| formula | system | method | remark | result |
|---|---|---|---|---|
| the reaction Ti(CH3CH(CH3)O)2* → Ti(CH3CH(CH3)O)* + CH3CH(CH3)O* on Si/Ti-terminated Ti5Si3(0001) | - | harmonic transition-state theory on r2SCAN+rVV10//rev-vdW-DF2 | the same calculation in rev-vdW-DF2 missed its lab check on barriers; run without spin, with rev-vdW-DF2's change with spin added; the program warned about an electronic state; the saddle has no imaginary mode on a rigid slab | log10 of the forward rate constant in s⁻¹ (200 °C) 4.8; log10 of the forward rate constant in s⁻¹ (300 °C) 6.1; log10 of the forward rate constant in s⁻¹ (400 °C) 7.0; log10 of the backward rate constant in s⁻¹ (300 °C, per site at unit coverages) 1.5 |
| elementary step N2O* → N2* + O* on the Ir(111) surface precovered by 2.5 Me-amd nm⁻² | 1.61 nm² cell, Me-amd: N,N'-dimethylacetamidinate | harmonic transition-state theory on RPBE//rev-vdW-DF2 | - | log10 of the forward rate constant in s⁻¹ (200 °C) 12.7; log10 of the forward rate constant in s⁻¹ (300 °C) 12.8; log10 of the forward rate constant in s⁻¹ (400 °C) 12.8; log10 of the backward rate constant in s⁻¹ (300 °C, per site at unit coverages) -4.5; log10 of the reaction probability per collision from the gas (300 °C, if the layer doesn't block it) -3.5 |
| the reaction Ru(C6H6)(tmm)* → Ru(CH2C(CH)CH2)(C6H6)* + H* on Ru(0001) precovered with 10.1 O per nm² | 1.59 nm² cell, tmm: trimethylenemethane | harmonic transition-state theory on RPBE//rev-vdW-DF2 | may be too fast, as any rise to the separated fragments isn't counted; the reactant is unbound in this method, so this means little | log10 of the forward rate constant in s⁻¹ (200 °C) 1.1; log10 of the forward rate constant in s⁻¹ (300 °C) 3.2; log10 of the forward rate constant in s⁻¹ (400 °C) 4.8 |
| reaction Co(acac)2* → Co(CH3C(O)CHC(CH2)O)(acac)* + H* on Si-terminated CoSi2(111) precovered with 5.4 Cl per nm² | 1.49 nm² cell, acac: acetylacetonate | harmonic transition-state theory on RPBE//rev-vdW-DF2 | may be too fast, as any rise to the separated fragments isn't counted | log10 of the forward rate constant in s⁻¹ (200 °C) -0.6; log10 of the forward rate constant in s⁻¹ (300 °C) 1.5; log10 of the forward rate constant in s⁻¹ (400 °C) 2.9; log10 of the reaction probability per collision from the gas (300 °C, if the layer doesn't block it) -18.5 |
| CH3CC(ads) → CH2CC(ads) + H(ads) on Al-terminated NiAl(100) | - | harmonic transition-state theory on r2SCAN+rVV10//rev-vdW-DF2 | the same calculation in rev-vdW-DF2 missed its lab check on barriers | log10 of the forward rate constant in s⁻¹ (200 °C) 1.3; log10 of the forward rate constant in s⁻¹ (300 °C) 3.3; log10 of the forward rate constant in s⁻¹ (400 °C) 4.7; log10 of the backward rate constant in s⁻¹ (300 °C, per site at unit coverages) -0.5 |
| the reaction Mo(CH2CHCH2)Cp(CO)2* → MoCp(CO)2* + CH2CHCH2* on Mo(110) precovered with 9.1 NH per nm² | 1.75 nm² cell | harmonic transition-state theory on RPBE//rev-vdW-DF2 | the layer has a lower arrangement that the search missed; the layer rearranges into a higher form than its reference, and a lower one may exist; the barrier may be far too high, as the top wasn't joined to the reactant; no saddle, as the path falls straight to the products; may be too fast, as any rise to the separated fragments isn't counted; the reactant is unbound in this method, so this means little | log10 of the forward rate constant in s⁻¹ (200 °C) 8.7; log10 of the forward rate constant in s⁻¹ (300 °C) 9.4; log10 of the forward rate constant in s⁻¹ (400 °C) 10.0 |
| reaction CO2* → CO* + O* on Ru/Si-terminated CsCl-type RuSi(110) precovered with 6.2 CO per nm² | 0.97 nm² surface supercell | harmonic transition-state theory on rev-vdW-DF2 | this method missed its lab check on clean surfaces' barriers | log10 of the forward rate constant in s⁻¹ (200 °C) 8.6; log10 of the forward rate constant in s⁻¹ (300 °C) 9.0; log10 of the forward rate constant in s⁻¹ (400 °C) 9.3; log10 of the backward rate constant in s⁻¹ (300 °C, per site at unit coverages) 3.2 |
| CH3NCH2(ads) → CH3NCH(ads) + H(ads) on Si-terminated Mo5Si3(110) | - | harmonic transition-state theory on RPBE//rev-vdW-DF2 | the barrier may be too low, as DFT didn't follow the whole path | log10 of the forward rate constant in s⁻¹ (200 °C) 3.5; log10 of the forward rate constant in s⁻¹ (300 °C) 5.4; log10 of the forward rate constant in s⁻¹ (400 °C) 6.7; log10 of the backward rate constant in s⁻¹ (300 °C, per site at unit coverages) 5.3; log10 of the reaction probability per collision from the gas (300 °C) -3.4 |
| dissociation of Al(acac)Cl* into Al(acac)* and Cl* on Al/Ru-terminated RuAl(110) | acac: acetylacetonate | harmonic transition-state theory on optB88-vdW//rev-vdW-DF2 | the same calculation in rev-vdW-DF2 missed its lab check on barriers | log10 of the forward rate constant in s⁻¹ (200 °C) 9.7; log10 of the forward rate constant in s⁻¹ (300 °C) 10.7; log10 of the forward rate constant in s⁻¹ (400 °C) 11.4; log10 of the backward rate constant in s⁻¹ (300 °C, per site at unit coverages) 12.8 |
| the reaction NiCp(NO)* → Ni(NO)* + (Cp)* on Si-terminated NiSi2(111) precovered with 5.2 I per nm² | 1.15 nm² cell | harmonic transition-state theory on optB88-vdW//rev-vdW-DF2 | the same calculation in rev-vdW-DF2 missed its lab check on clean surfaces' barriers; an adsorbed state may be short-lived; may be too fast, as any rise to the separated fragments isn't counted | log10 of the forward rate constant in s⁻¹ (200 °C) 5.0; log10 of the forward rate constant in s⁻¹ (300 °C) 6.4; log10 of the forward rate constant in s⁻¹ (400 °C) 7.5 |
| reaction Rh(Me-amd)(CO)2* → Rh(Me-amd)(CO)* + CO* on Rh(111) precovered with 15.9 Zn per nm² | 1.57 nm² cell, Me-amd: N,N'-dimethylacetamidinate | harmonic transition-state theory on optB88-vdW//rev-vdW-DF2 | the same calculation in rev-vdW-DF2 missed its lab check on clean surfaces' barriers; the barrier may be too high, as the path starts above the reactants' lowest state; may be too fast, as any rise to the separated fragments isn't counted | log10 of the forward rate constant in s⁻¹ (200 °C) 4.0; log10 of the forward rate constant in s⁻¹ (300 °C) 5.6; log10 of the forward rate constant in s⁻¹ (400 °C) 6.8; log10 of the reaction probability per collision from the gas (300 °C) -1.0 |
| NH3* + F* → NH2* + HF* step on the (001) facet of the η2 phase of CuAl with Al/Cu termination, Miller indices referred to axes b < c < a | - | harmonic transition-state theory on r2SCAN+rVV10//rev-vdW-DF2 | the same calculation in rev-vdW-DF2 missed its lab check on barriers; a lower minimum lies just before the saddle | log10 of the forward rate constant in s⁻¹ (200 °C, per site at unit coverages) -7.2; log10 of the forward rate constant in s⁻¹ (300 °C, per site at unit coverages) -3.8; log10 of the forward rate constant in s⁻¹ (400 °C, per site at unit coverages) -1.4 |
| reaction Al(N(CH3)2)(dmap)* → Al(dmap)* + N(CH3)2* on Al-terminated Ni2Al3(10-11) | dmap: 1-dimethylamino-2-propoxide | harmonic transition-state theory on rev-vdW-DF2 | this method missed its lab check on barriers | log10 of the forward rate constant in s⁻¹ (200 °C) 2.6; log10 of the forward rate constant in s⁻¹ (300 °C) 4.5; log10 of the forward rate constant in s⁻¹ (400 °C) 5.8; log10 of the backward rate constant in s⁻¹ (300 °C, per site at unit coverages) 4.3 |
| the reaction SiF2CH3* → SiFCH3* + F* on Ni/Si-terminated NiSi(010) (axes b < a < c) | - | harmonic transition-state theory on optB88-vdW//rev-vdW-DF2 | the same calculation in rev-vdW-DF2 missed its lab check on barriers | log10 of the forward rate constant in s⁻¹ (200 °C) 7.9; log10 of the forward rate constant in s⁻¹ (300 °C) 8.7; log10 of the forward rate constant in s⁻¹ (400 °C) 9.3; log10 of the backward rate constant in s⁻¹ (300 °C, per site at unit coverages) 5.9 |
| reaction Sc(MeCp)3* → Sc(MeCp)2* + (MeCp)* on Al/Sc-terminated Al3Sc(111) precovered with 15.3 Al per nm² | 2.03 nm² surface supercell | harmonic transition-state theory on optB88-vdW//rev-vdW-DF2 | the same calculation in rev-vdW-DF2 missed its lab check on clean surfaces' barriers; the surface itself rearranges; the barrier may be too high, as the path starts above the reactants' lowest state; only an estimate, as no saddle converged; may be too fast, as any rise to the separated fragments isn't counted | log10 of the forward rate constant in s⁻¹ (200 °C) -0.4; log10 of the forward rate constant in s⁻¹ (300 °C) 1.9; log10 of the forward rate constant in s⁻¹ (400 °C) 3.6 |
| reaction Co(cyclo[C(CHCH3)CHCHCHCH])(EtCp)* → Co(EtCp)* + cyclo[C(CHCH3)CHCHCHCH]* on Co(0001) | - | harmonic transition-state theory on optB88-vdW//rev-vdW-DF2 | the same calculation in rev-vdW-DF2 missed its lab check on barriers; an adsorbate's ring lies on the surface, and has nearly left its metal | log10 of the forward rate constant in s⁻¹ (200 °C) 2.6; log10 of the forward rate constant in s⁻¹ (300 °C) 4.4; log10 of the forward rate constant in s⁻¹ (400 °C) 5.7 |
| reaction Hf(cyclo[CCHCHCHCH])(N(CH3)2)3* → Hf(N(CH3)2)3* + cyclo[CCHCHCHCH]* on Si-terminated HfSi(210) (axes b < c < a) | - | harmonic transition-state theory on RPBE//rev-vdW-DF2 | an adsorbate's ring lies on the surface, and has nearly left its metal | log10 of the forward rate constant in s⁻¹ (200 °C) 1.0; log10 of the forward rate constant in s⁻¹ (300 °C) 2.9; log10 of the forward rate constant in s⁻¹ (400 °C) 4.2 |
| reaction Mo((CH3)3CN)2(N(CH3)2)2* → Mo((CH3)3CN)2(N(CH3)2)* + N(CH3)2* on Si-terminated tetragonal MoSi2(112) precovered with 4.8 Cl per nm² | 1.65 nm² surface supercell | harmonic transition-state theory on RPBE//rev-vdW-DF2 | the surface itself rearranges; the layer rearranges into a higher form than its reference, and a lower one may exist; may be too fast, as any rise to the separated fragments isn't counted; the reactant is unbound in this method, so this means little | log10 of the forward rate constant in s⁻¹ (200 °C) -4.2; log10 of the forward rate constant in s⁻¹ (300 °C) -1.3; log10 of the forward rate constant in s⁻¹ (400 °C) 0.8 |
| the reaction SiH3CH3* → CH3* + SiH3* on Si-terminated Mo3Si(110) precovered with 17.7 F per nm² | 1.35 nm² cell | harmonic transition-state theory on r2SCAN+rVV10//rev-vdW-DF2 | the same calculation in rev-vdW-DF2 missed its lab check on clean surfaces' barriers; the surface itself rearranges; the layer rearranges into a higher form than its reference, and a lower one may exist; only an estimate, as no saddle converged | log10 of the forward rate constant in s⁻¹ (200 °C) -40.1; log10 of the forward rate constant in s⁻¹ (300 °C) -31.4; log10 of the forward rate constant in s⁻¹ (400 °C) -25.2; log10 of the backward rate constant in s⁻¹ (300 °C, per site at unit coverages) -0.8; log10 of the reaction probability per collision from the gas (300 °C, if the layer doesn't block it) -44.1 |
| reaction Cu(CH3C(CH2)CH3)* → Cu* + CH3C(CH2)CH3* on Al/Cu-terminated θ-CuAl2(101) | - | harmonic transition-state theory on r2SCAN+rVV10//rev-vdW-DF2 | the same calculation in rev-vdW-DF2 missed its lab check on barriers | log10 of the forward rate constant in s⁻¹ (200 °C) 6.2; log10 of the forward rate constant in s⁻¹ (300 °C) 7.2; log10 of the forward rate constant in s⁻¹ (400 °C) 8.0; log10 of the backward rate constant in s⁻¹ (300 °C, per site at unit coverages) 8.4 |
| step in which adsorbed Hf(NH2)Br and adsorbed H react to give adsorbed Hf(NH2) and adsorbed HBr on Hf/N-terminated HfN(100) | - | harmonic transition-state theory on rev-vdW-DF2 | this method missed its lab check on barriers; freeing the products takes more than this barrier; the path's real top is probably higher; probably too high; only an estimate, as no saddle converged; a reactant or product has no intact minimum | log10 of the forward rate constant in s⁻¹ (200 °C, per site at unit coverages) -22.3; log10 of the forward rate constant in s⁻¹ (300 °C, per site at unit coverages) -15.9; log10 of the forward rate constant in s⁻¹ (400 °C, per site at unit coverages) -11.3 |
| decomposition of adsorbed HI to H and I adatoms on Si-terminated tetragonal-phase WSi2(112) already carrying 14.5 O adatoms per square nanometer | 1.24 nm² surface supercell | harmonic transition-state theory on optB88-vdW//rev-vdW-DF2 | the same calculation in rev-vdW-DF2 missed its lab check on clean surfaces' barriers; the surface itself rearranges; the layer has a lower arrangement that the search missed; the barrier may be too high, as the path starts above the reactants' lowest state; the layer rearranges into a higher form than its reference, and a lower one may exist; may include a further rebuilding of the surface | log10 of the forward rate constant in s⁻¹ (200 °C) -9.8; log10 of the forward rate constant in s⁻¹ (300 °C) -5.9; log10 of the forward rate constant in s⁻¹ (400 °C) -3.1 |